fluorite-type Ga<sub>2</sub>Au
functional: DFT (PBEsol)
lowest optical phonon at the zone centre (negative if imaginary): 143.9 cm⁻¹

V2NbIr3 in P4/mmm
functional: HSEsol
lowest optical phonon at the zone centre (negative if imaginary): 73.78 cm⁻¹

Ta<sub>2</sub>MgBa<sub>3</sub>Se<sub>9</sub> in No. 164
functional: MACE-MPA-0 (machine-learned potential)
lowest optical phonon at the zone centre (negative if imaginary): -54.05 cm⁻¹

CoFe<sub>2</sub>La<sub>6</sub>Ba<sub>3</sub> in No. 162
functional: MACE-MPA-0 (machine-learned potential)
lowest optical phonon at the zone centre (negative if imaginary): -32.63 cm⁻¹

InV<sub>5</sub>C<sub>2</sub> in No. 71
functional: DFT (PBEsol)
lowest optical phonon at the zone centre (negative if imaginary): 147.2 cm⁻¹

Ni<sub>2</sub>PbCl<sub>6</sub> in No. 162
functional: DFT (PBEsol)
lowest optical phonon at the zone centre (negative if imaginary): 57.00 cm⁻¹

CoMoTiHf in No. 99
functional: DFT (PBEsol)
lowest optical phonon at the zone centre (negative if imaginary): 105.3 cm⁻¹

C10H10Au2Cl2N2S2 in P-1
functional: rVV10
lowest optical phonon at the zone centre (negative if imaginary): 23.88 cm⁻¹

Ni<sub>8</sub>Pt<sub>2</sub>Fe in No. 12
functional: EAM (force field)
lowest optical phonon at the zone centre (negative if imaginary): 89.87 cm⁻¹

BaCaSn₂O₆ in Amm2, No. 38
functional: SevenNet-l3i5 (machine-learned potential)
lowest optical phonon at the zone centre (negative if imaginary): -93.57 cm⁻¹

InCo<sub>2</sub>Mn in No. 225
functional: hybrid DFT (HSE06)
remark: doubtful
lowest optical phonon at the zone centre (negative if imaginary): 166.3 cm⁻¹

Rh<sub>5</sub>Co<sub>3</sub> in No. 123
functional: PET-OMat-S (machine-learned potential)
lowest optical phonon at the zone centre (negative if imaginary): 79.77 cm⁻¹

MgLa2CoC in P4/mmm
functional: hybrid DFT (HSE06)
lowest optical phonon at the zone centre (negative if imaginary): 33.73 cm⁻¹

Cd3Zn5S6Se2 in P3m1
functional: Stillinger-Weber (force field)
lowest optical phonon at the zone centre (negative if imaginary): 30.55 cm⁻¹

Au2CuIn in Fm-3m
functional: DFT (PBEsol)
lowest optical phonon at the zone centre (negative if imaginary): 84.18 cm⁻¹

CuAgWNb in No. 25
functional: DFT (PBEsol)
lowest optical phonon at the zone centre (negative if imaginary): -93.23 cm⁻¹

Zr<sub>3</sub>C in No. 182
functional: DFT (PBEsol)
lowest optical phonon at the zone centre (negative if imaginary): 63.33 cm⁻¹

Au<sub>2</sub>Hf in No. 139, at 9 GPa
functional: DFT (PBEsol)
lowest optical phonon at the zone centre (negative if imaginary): 113.6 cm⁻¹

MnRh5Au2 in I4/mmm
functional: DFT (PBEsol)
remark: not the ground state
lowest optical phonon at the zone centre (negative if imaginary): 90.24 cm⁻¹

GaAl<sub>5</sub>Sb<sub>5</sub>As in No. 1
functional: DFT (PBEsol)
lowest optical phonon at the zone centre (negative if imaginary): 58.19 cm⁻¹

RhSrBaSi in No. 160
functional: PET-OMat-S (machine-learned potential)
lowest optical phonon at the zone centre (negative if imaginary): 51.68 cm⁻¹

Ti<sub>4</sub>N<sub>2</sub>O<sub>5</sub> in No. 108
functional: hybrid DFT (HSE06)
lowest optical phonon at the zone centre (negative if imaginary): 61.88 cm⁻¹

CS2 in Cmce, at 4 GPa
functional: BEEF-vdW
lowest optical phonon at the zone centre (negative if imaginary): 55.24 cm⁻¹

Nb<sub>3</sub>P<sub>4</sub> in No. 71
functional: hybrid DFT (HSE06)
lowest optical phonon at the zone centre (negative if imaginary): -209.1 cm⁻¹

In<sub>3</sub>LiCo<sub>4</sub> in No. 123
functional: DFT (PBEsol)
lowest optical phonon at the zone centre (negative if imaginary): 72.51 cm⁻¹

ordered Rb<sub>0.8</sub>K<sub>0.2</sub>I in No. 71
functional: PET-OMat-S+D3(BJ) (machine-learned potential)
lowest optical phonon at the zone centre (negative if imaginary): 20.87 cm⁻¹

Sn<sub>2</sub>MgP<sub>2</sub> in No. 36
functional: PET-MAD-S 1.6 (machine-learned potential)
lowest optical phonon at the zone centre (negative if imaginary): 46.43 cm⁻¹

CuAg<sub>2</sub>FrS<sub>2</sub> in No. 12
functional: DFT (PBEsol)
lowest optical phonon at the zone centre (negative if imaginary): 42.11 cm⁻¹
mean electronic relative permittivity: 5.002
long-wavelength refractive index (mean over directions): 2.236

ordered Ga<sub>0.2</sub>Al<sub>0.8</sub>N in No. 82
functional: DFT (PBEsol)
lowest optical phonon at the zone centre (negative if imaginary): 246.1 cm⁻¹
mean electronic relative permittivity: 4.840
long-wavelength refractive index (mean over directions): 2.200
birefringence (extraordinary less ordinary index): -0.001

Pd<sub>5</sub>ScGe<sub>2</sub> in No. 71
functional: PET-OMat-S (machine-learned potential)
lowest optical phonon at the zone centre (negative if imaginary): 61.85 cm⁻¹

V4ZnC2As in P-6m2
functional: hybrid DFT (HSE06)
lowest optical phonon at the zone centre (negative if imaginary): 101.8 cm⁻¹

Mo<sub>3</sub>NbHf<sub>2</sub> in No. 166
functional: PBEsol+D3(BJ)
lowest optical phonon at the zone centre (negative if imaginary): 143.2 cm⁻¹